## triclinic Si (space group #2)
HSE06@PBE results
calculated widest band gap in the vicinity of the Fermi level: 0.782 eV
calculated gap between the highest occupied and lowest unoccupied levels: 0.782 eV
experimental value: Si (phase not stated): band gap = 1.12 eV (298 K, indirect, bulk)

## Sc2InGaO6 (space group R3)
DFT-PBEsol results
calculated widest band gap in the vicinity of the Fermi level: 3.060 eV
calculated gap between the highest occupied and lowest unoccupied levels: 3.060 eV